When the gas-phase dissociation Hnacnac → CH3NHC(CH2)CHC(CH3)NCH3 + H (parent molecule: N,N'-dimethyl-2,4-pentanediimine (enamine)) is calculated with PBE0-D3(BJ)//ωB97X-D3(BJ) (remark: not checked against measurements), the bond dissociation energy at 0 K is 3.58 eV.
We ran r²SCAN+rVV10 on the reaction SiH2(g) + H* → SiH3* (insertion in a surface bond) at a surface Si atom on H-covered Si(110) (1.25 nm² cell) (remark: a structure isn't fully relaxed) and found that its zero-point energy correction to the adsorption energy before reaction is 0.10 eV and its zero-point vibrational contribution to the energy of reaction, with the separated reactants as the zero of energy and the product as the final state is 0.16 eV.